Au<sub>4</sub>Ag<sub>7</sub> (P-6m2), neutral Au on the Ag site (Au<sub>Ag</sub>) (11-fold site), 33-atom supercell by PBEsol -> DOS near E<sub>F</sub> (about ±0.4 eV) 0.277 states/eV per atom
Hf<sub>2</sub>CBi (11-20) surface (P6<sub>3</sub>/mmc), 8.5 Å thick film by r²SCAN+SOC -> work function 4.07 eV
davemaoite (calcium metasilicate) (Pm-3m), Fe substituting for Ca (Fe<sub>Ca</sub>), substitution level 1/8 by LMBJ -> net spin magnetization integrated over the cell 4 Bohr magnetons, max. atomic spin moment m<sub>s</sub> 3.766 Bohr magnetons
tetragonal potassium niobate, Ca substituting for K (Ca<sub>K</sub>), substitution level 1/8 by PBEsol (remark: doubtful) -> substitution energy -2.12 eV
PbZnSe<sub>2</sub> (P6<sub>3</sub>mc), Ag substituting for Pb (Ag<sub>Pb</sub>), substitution level 1/8 by r²SCAN+rVV10 (remark: doubtful) -> substitution energy 1.61 eV
YGaI<sub>4</sub> (C2/m), neutral Y on the Ga site (Y<sub>Ga</sub>), 36-atom supercell by LDA (remark: doubtful) -> net spin magnetization integrated over the cell 0.058 Bohr magnetons, max. atomic spin moment m<sub>s</sub> 0.042 Bohr magnetons
La2PtSn2 (C2/m), (010) surface, 7.0 Å film by rev-vdW-DF2 -> DOS near E<sub>F</sub> (about ±0.2 eV) 0.807 states/eV per atom
Ni<sub>6</sub>AuAg<sub>3</sub>In<sub>2</sub> (P3m1), neutral In-site vacancy (V<sub>In</sub>) (13-fold site), 36-atom supercell by r2SCAN -> DOS near E<sub>F</sub> (about ±0.4 eV) 1.094 states/eV per atom
YSc<sub>5</sub>SiSe<sub>3</sub>S<sub>2</sub> (Cm) by PBEsol -> mean atomic volume 19.4 Å³ per atom
lithium orthotantalate (C2/m) by LDA (remark: doubtful: it includes the strain energy of another functional's geometry) -> formation energy per atom -2.75 eV/atom
Mg<sub>2</sub>Al<sub>2</sub>S<sub>2</sub>Se<sub>3</sub> (P-3m1) by rVV10 -> bulk modulus B 41 GPa
CoSn, film with its surfaces parallel to the (10-10) planes, thickness t ≈ 10 Å by BEEF-vdW -> DOS near E<sub>F</sub> (about ±0.2 eV) 1.353 states/eV per atom
Sc<sub>5</sub>SiS<sub>4</sub> (110) surface (I4/m), 5.8 Å thick film by MACE-MPA-0 (machine-learned potential) -> surface energy γ 0.79 J m⁻²
Ge<sub>3</sub>Sb<sub>2</sub>SeTe<sub>5</sub> (Cm), neutral Ge-site vacancy (V<sub>Ge</sub>) (site 1 of 3), 33-atom supercell, referenced to the pure elements by MACE-MPA-0 (machine-learned potential) (remark: doubtful: it includes the strain energy of another functional's geometry) -> ΔE<sub>f</sub> 0.33 eV
SnGe<sub>13</sub> (Imm2), neutral Ge interstitial (Ge<sub>i</sub>), 28-atom simulation cell, Sn-rich chemical potentials by LDA (remark: doubtful: it includes the strain energy of another functional's geometry) -> ΔE<sub>f</sub> 2.91 eV
AgBrCl (Cm), nanosheet, 2-layer by r2SCAN -> DOS near E<sub>F</sub> (about ±0.2 eV) 0.703 states/eV per atom